Calculated properties

Crystal, Symmetry, Case, Method, Remark, Result
Cu2MgSiSeS3, Pmn21, temperature: 300, DFT (r2SCAN), -, lattice thermal conductivity along c at 300 K by the Boltzmann equation in r2SCAN 3.86 W/(m K)
alpha-magnesium orthosilicate, -, "temperature: 300, grain: 20", "Boltzmann equation in PET-MAD, on a structure that the potential relaxed and DFT didn't", -, mean lattice thermal conductivity in grains of 20 nm at 300 K by the Boltzmann equation in a learned potential 4.55 W/(m K)
(101) tetragonal Ga₂Se₂Te surface, No. 109, -, DFT (r2SCAN), may be polar, surface energy 0.47 J/m2
(010) monoclinic AgGaS₃Zn surface, No. 8, -, DFT (r2SCAN), -, ionization energy 6.12 eV
orthorhombic AuGa, No. 62, -, "r2SCAN, intrinsic part, bands filled at 300 K", -, spin Hall conductivity in r2SCAN with the spin along its own flow 106 ħ/e S/cm; spin Hall conductivity in r2SCAN 207 ħ/e S/cm
tetragonal Co₂Ge₂Nd, No. 139, -, "r2SCAN+rVV10, from the optical spectrum", -, plasma energy of the free electrons 3.49 eV
kyawthuite (BiSbO4), C2/c, -, Boltzmann equation in r2SCAN, -, "share of the lattice thermal conductivity that is tunnelling between modes at 300 K by the Boltzmann equation in r2SCAN 3.39 %; ratio of the best direction's lattice thermal conductivity to the worst's at 300 K by the Boltzmann equation in r2SCAN 1.74; lattice thermal conductivity in its worst direction at 300 K by the Boltzmann equation in r2SCAN 6.19 W/(m K); mean width of the phonons, as a share of their frequency, at 300 K by the Boltzmann equation in r2SCAN 1.43 %; mean lattice thermal conductivity in r2SCAN at 300 K 8.02 W/(m K)"
hexagonal CuEr₃GeS₇, No. 173, -, hybrid DFT (HSE06), 4f levels left out, calculated band gap 2.79 eV